Calculated properties

At the MEAM (force field) level, MnFeCo$_3$Ni$_3$ (Cccm) (+1% (001) biaxial strain) shows a strain energy per atom of 1.676 meV per atom and a mean in-plane stress σ$_∥$ (positive = tensile) of 2.360 GPa.
At the r2SCAN level, K$_5$AgO$_2$Se (P4/mmm) (uniaxially strained by +1% along [001]) shows a strain energy per atom of 0.487 meV per atom and a σ$_{uniaxial}$ (tensile > 0) of 0.527 GPa.
According to PET-OMAD-S (machine-learned potential), BaLuP$_2$O$_8$ (P-3m1) (+2% (0001) biaxial strain, out-of-plane dimension fixed) has a strain energy per atom of 5.904 meV per atom and a mean in-plane stress σ$_∥$ (positive = tensile) of 2.963 GPa.
At the PET-MAD-S 1.6 (machine-learned potential) level, Ir$_7$Hg (Fm-3m) (-1% (111) biaxial strain) shows a strain energy per atom of 5.328 meV per atom and a mean in-plane stress σ$_∥$ (positive = tensile) of -5.894 GPa.
At the PET-OMAD-S (machine-learned potential) level, WAl5 (R32) (+2% biaxial strain in the (10-10) plane) shows a strain energy per atom of 11.28 meV per atom and a mean in-plane stress σ$_∥$ (positive = tensile) of 4.699 GPa.
At the MACE-MPA-0 (machine-learned potential) level, K$_2$UO$_4$ (potassium uranate) (I4/mmm) (+3% (100) biaxial strain, out-of-plane dimension fixed) shows a strain energy per atom of 12.54 meV per atom and a mean in-plane stress σ$_∥$ (positive = tensile) of 3.231 GPa.
At the CHGNet 0.3.0 (machine-learned potential) level, Pb2Mg6Se4Te3S (Fmm2) (-3% biaxial strain in the (001) plane) shows a strain energy per atom of 2.862 meV per atom and a mean in-plane stress σ$_∥$ (positive = tensile) of -0.519 GPa.
According to PET-OMAD-S+D3(BJ) (machine-learned potential), SrCaMgPAs (Cmc2$_1$) (+1.2% (100) biaxial strain) has a strain energy per atom of 1.670 meV per atom and a mean in-plane stress σ$_∥$ (positive = tensile) of 0.903 GPa.